Computed values

Calculations on Cs2CrSnCl6 [I4/mmm] with DFT-r2SCAN yield a V/N of 29.9 Å³/atom.
With DFT-r2SCAN, we obtain for KVTcO5 [C2/c] an E_f of -2.20 eV atom⁻¹.
Calculations on wurtzite CdSe [P63mc] with DFT-PBE yield an E_f of -0.63 eV atom⁻¹. Measurements on it find a formation enthalpy of -136 kJ/mol (α (hexagonal), 298 K).
Calculations on W₂I₃Cl₃ [P-62m, #189] with r2SCAN+U+rVV10 yield a calculated min. direct gap of 3.22 eV.